First-principles data

In4Te2SeS (space group Pm); PBE+D3(BJ); bulk modulus 25 GPa
LiSbTe2 (space group R-3m, #166); PBE; electron effective mass 0.15 m_e
GePb2C2 (space group R3m), at 6 GPa; r2SCAN+SOC; density of states within about 0.2 eV of the Fermi level 0.268 states/eV per atom
In6PAs4Sb (space group Pm, #6), +1% biaxial strain in the (001) plane; r²SCAN; longest distance from As to its first shell of neighbours 2.711 Å; strain normal to the (001) plane -0.574 %
CoZn (space group P-6m2), +2.25% biaxial strain in the (0001) plane; PBE; volume 12.6 Å³/atom
V3S4 (space group C2/m, #12), spins alternating (010) planes; PBEsol (remark: doubtful: it includes the strain energy of another functional's geometry); energy relative to the ferromagnetic start -3.51 meV per V atom
NaMnBi (space group P4/nmm), -1.5% biaxial strain in the (110) plane; LDA; magnetic moment 0.00 μB/atom
YAl4N5 (space group I4/m); PBEsol (remark: doubtful: it includes the strain energy of another functional's geometry); formation energy -1.24 eV/atom
CuO (space group P63mc, #186); HSEsol; computed band gap 0.00 eV
LaTiO2Se (space group P4/mmm, #123); MACE-MPA-0 (machine-learned potential); lowest optical phonon at the zone centre (negative if imaginary) -163.4 cm⁻¹
Pb3HgSe4 (space group R-3m, #166); PBE (remark: without LO-TO splitting); highest zone-center phonon 142 cm-1
ordered In0.5Ga1.5O3 (space group R3, #146), +2.4% uniaxial strain along [0001], other dimensions held; GFN1-xTB (tight binding); uniaxial stress, positive in tension 3.924 GPa
ordered MnP0.5As0.5 (space group Pmn21, #31), -1.5% biaxial strain in the (001) plane; PBEsol; volume 12.3 Å³/atom
Cd2Zn2S3Se (space group P3m1, #156), +2.4% uniaxial strain along [1-100]; PBEsol; computed smallest direct gap 0.597 eV
SiNbO4 (space group R-3m, #166); MACE-MPA-0 (machine-learned potential); formation energy -2.08 eV/atom
BiFe2AlO6 (space group R3, #146), -2.4% biaxial strain in the (0001) plane; PET-OMat-S (machine-learned potential); energy relative to the unstrained cell 13.76 meV/atom; mean in-plane stress, positive in tension -8.128 GPa